Simulation summary

Task: estimate the PBEsol ΔSCF on r2SCAN+rVV10 geometries result for a surface Rh atom (bonded to 9 Rh, and to W of the adsorbate; level with the adsorbate-free surface's top heavy atom) beside intact adsorbed WOCl4 on clean Rh(111) (coverage 1.01 per nm²) (remark: its lab check passed, but had no case like this; partly dissociated, with a bond stretched by over 18%; at best metastable, as a reacted form is lower).
Answer: Rh 3d5/2 binding energy (referenced to the Fermi level, calibrated to one measured line) 307.07 eV and rhodium 3d5/2 core-electron binding energy shift (ΔCEBE) from the same level in the substrate -0.15 eV